First-principles data

With rev-vdW-DF2, we obtain for the reaction Mo(CO)3* → Mo(CO)2* + CO* on Si-terminated Mo5Si3(110) (remark: the saddle has no imaginary mode on a rigid slab; the barrier may be too low, as DFT didn't follow the whole path) a Mo-C distance in the transition state (breaking bond) of 4.96 Å, a net Bader charge on the adsorbate in the transition state of -0.55 e and a zero-point correction to the forward barrier of 0.00 eV.

With rev-vdW-DF2, we obtain for the reaction Mo(CH2CHCH2)Cp(CO)2* → MoCp(CO)2* + CH2CHCH2* on Mo(110) precovered with 9.1 CO per nm² (simulation cell of 1.75 nm² in the surface plane) (remark: the barrier may be far too high, as the path may not begin at the reactant's lowest pose) a Mo-C distance in the transition state (breaking bond) of 2.97 Å, a magnitude of the transition state's imaginary frequency (rigid slab) of 96 cm-1, a net Bader charge on the adsorbate in the transition state of -1.69 e and a zero-point correction to the forward barrier of -0.05 eV.